P-doped GaN (P63mc, 1.39% of N sites substituted, 6.1×10²⁰ cm⁻³), periodic array of neutral dopants, at the undoped r2SCAN lattice, no spin-orbit coupling by TASK on r²SCAN geometries (remark: not checked against measurements) → shift on doping of the lowest level into which the valence band edge splits -0.154 eV, spectral weight of the lowest level into which the valence band edge splits 31 %, shift on doping of the second-lowest level into which the valence band edge splits 0.153 eV, spectral weight of the second-lowest level into which the valence band edge splits 63 %
β-Ga2O3 (C2/m) with Bi on 4.17% of the Ga sites (1.6×10²¹ cm⁻³), periodic array of neutral dopants, site beside 6 O, at the undoped r2SCAN lattice, site symmetry m, no spin-orbit coupling by HSE06 on r²SCAN geometries (remark: not checked against measurements) → shift on doping of the lowest level into which the valence band edge splits -0.057 eV, spectral weight of the lowest level into which the valence band edge splits 16 %, shift on doping of the second-lowest level into which the valence band edge splits 0.004 eV, spectral weight of the second-lowest level into which the valence band edge splits 73 %